ZrCuSn2 intermetallic in P4/nmm by phonons alone in r²SCAN, at 300 K -> electron MFP at 300 K 5.8 nm
hafnium zirconate in P-4m2 by r2SCAN -> net spin moment 0.00 μB per atom
HfGeTe4 in Cmc21 by rev-vdW-DF2 -> mass per unit volume 7.16 g/cc, energy relative to competing phases -4 meV atom⁻¹ [expt.: density 7.35 g/cm³ (orthorhombic, 113 K, X-ray density)]
LiLa3O2N2 in Cm by r2SCAN -> net spin moment 0.00 μB per atom